La2Cr2CSi2 (space group I4/mmm), at 4 GPa by r2SCAN+rVV10 => computed band gap 0.00 eV
C<sub>4</sub>MoSiW<sub>2</sub> (space group No. 156), P3m1-type order, 10% pairs of dissimilar atoms by r²SCAN => volume 12.0 Å³ per atom
2H-LiSe<sub>2</sub>Ta by optB88-vdW => formation energy -1.05 eV per atom
Au<sub>7</sub>CoSi<sub>2</sub> (space group No. 139) by LAK (remark: doubtful: it includes the strain energy of another functional's geometry) => formation energy 0.15 eV per atom